DFT results

Crystal & System & Method & Remark & Result \\
\hline
amorphous phase of In-Ga-Zn-O with 5:1:6 cation stoichiometry & In atom (neighbours O at 2.04, 2.08, 2.12, 2.20 and 2.24 Å; nearest metal In at 3.02 Å; 3.03 Å from the defect) at interstitial H (charge 0; as H on metal; nearest metals Zn at 1.7 Å, Zn at 1.7 Å, In at 3.0 Å, Ga at 3.3 Å and Zn at 3.7 Å) & HSE06 on r²SCAN geometries & a learned potential made the glass; the structure isn't a minimum in HSE06; this form is never the stable one in HSE06 & s-orbital spin population in the atom's PAW sphere -0.002 electrons; p-projected spin density integrated over the atomic PAW sphere -0.001 electrons; d component of the site-projected spin magnetisation (PAW sphere) 0.000 electrons \\
amorphous In-Ga oxide (In:Ga = 3:1) & O atom (bonded to 3 In and 1 Ga; to 2 In and 1 Ga without the defect; 3.61 Å from the defect) at interstitial H (charge -1; as H on metal; nearest metals In at 1.7 Å, Ga at 2.3 Å, In at 3.0 Å, Ga at 3.2 Å and Ga at 3.2 Å) & r2SCAN & not checked against measurements; a learned potential made the glass; the structure isn't a minimum in HSE06; usually not the lowest form at this charge; includes a lasting rearrangement of the glass; without the cell's charged background, about 0.2 eV higher per unit of positive charge; with the core hole its sign may differ & initial-state O 1s core-level binding energy shift relative to the O average in the defect-free film -0.04 eV; initial-state chemical shift of the O 1s XPS binding energy from the same atom's defect-free value 0.21 eV \\